Calculated properties

Formula & Space group & Method & Result \\
\hline
MgCu$_2$In$_2$ & Pmmn, No. 59 & r²SCAN & volume 18.4 Å³/atom \\
CuNiZrTe$_3$ & C2/m, No. 12 & r²SCAN & electrons per atom (filled shells, Te 5s) 1.8; band centre from the Fermi level (filled shells, Te 5s) -11.52 eV; electrons per atom (filled shells, Te 5p) 4.5; band centre from the Fermi level (filled shells, Te 5p) -3.15 eV \\
NaUS3 & P21/m & r2SCAN+rVV10 & electron mass (along b) 28 m_e; electron mass (at 9° from [101]) 38 m_e \\
GaAlBi2 & I-42d & r2SCAN+rVV10 & states at the Fermi level per eV per atom of its element (Ga 4s) 0.00; states at the Fermi level per eV per atom of its element (Ga 4p) 0.001; states at the Fermi level per eV per atom of its element (Al 3p) 0.001; states at the Fermi level per eV per atom of its element (Bi 6s) 0.00; states at the Fermi level per eV per atom of its element (Bi 6p) 0.005 \\